boron phosphide (Fmm2, no. 42), sheet, thickness of 5 layers by LDA -> electron affinity 4.82 eV
Pt3Al (I4/mcm, no. 140), Pt_Al^{0} center, cell size N_atoms = 32 by r²SCAN -> density of states within about 0.4 eV of the Fermi level 0.702 states/eV per atom
Ca3Ag3P2Bi (P3), Ge substituting for P (next to 3 Ag and 6 Ca), 1 in 6 by PET-OMAD-S (machine-learned potential) -> substitution energy 1.03 eV
(110)-oriented Si2CGe surface (I-42d, no. 122), film 8.8 angstroms in thickness by LDA -> ionization energy 4.99 eV